Simulation summary

HISS gives a complex of one sulfur vacancy and 2 hydrogen atoms near the interface of amorphous HfO2 on single-layer WS2 (1.5 Å into the monolayer WS2 from interface 1) (remark: one site in one model; the passivant doesn't stay bonded at the defect; its depth differs with its charge; the same calculation in HSE06 missed its lab check) a thermodynamic charge transition level ε(+2/+1) relative to the valence band maximum of monolayer WS2 of 1.26 eV and a thermodynamic charge transition level ε(+1/0) relative to the valence band maximum of monolayer WS2 of 1.65 eV.